| compound | space group | case | functional | result |
|---|---|---|---|---|
| YMg3Sb5Se6S6 | #8 | - | r²SCANh | calculated band-gap energy (incl. SOC) 2.08 eV; density 4.25 g/cm3; formation energy ΔE_cp relative to the most competing phases 46 meV atom⁻¹ |
| CdZnGe2O6 | #146 | temperature: 300, bands: hse06, carriers: electrons, doping: 19 | derived from HSE06 and from r²SCAN's bands fitted to HSE06's (with spin-orbit coupling) | calculated band-gap energy (incl. SOC) 3.19 eV |
| Mg7Ge2Bi2 | #115 | - | HSE06 | calculated band-gap energy (incl. SOC) 0.43 eV; formation energy ΔE_cp relative to the most competing phases 15 meV atom⁻¹ |
| Sn4Ge4SeS7 | #4 | - | HSE06 | calculated band-gap energy (incl. SOC) 1.20 eV |
| Zr7TiNb8O24N8 | #1 | - | HSE06 | calculated band-gap energy (incl. SOC) 3.16 eV; density 6.06 g/cm3; formation energy ΔE_cp relative to the most competing phases 15 meV atom⁻¹ |
| Rb4Au3Br | #229 | temperature: 300, carriers: holes, doping: 19 | r2SCAN | calculated band-gap energy (incl. SOC) 1.50 eV |
| Hf2TiNb3O9N3 | #4 | - | HSE06 | calculated band-gap energy (incl. SOC) 3.56 eV; density 7.41 g/cm3; formation energy ΔE_cp relative to the most competing phases 69 meV atom⁻¹ |
| Li5Sc4NbRh4CdSn5 | #8 | - | r²SCANh | calculated band-gap energy (incl. SOC) 0.91 eV; density 7.03 g/cm3; formation energy ΔE_cp relative to the most competing phases 12 meV atom⁻¹ |